First-principles data

YAgOTe [No. 166] | PBEsol (remark: doubtful: differences from other cells or methods may come from unequal k-meshes, smearings or other settings; without LO-TO splitting) | maximum zone-center phonon frequency (no LO-TO splitting) 477 cm-1
Li2MgSnTe4 [P2/m] | r2SCAN+SOC (remark: doubtful: it includes the strain energy of another functional's geometry) | formation enthalpy -0.71 eV per atom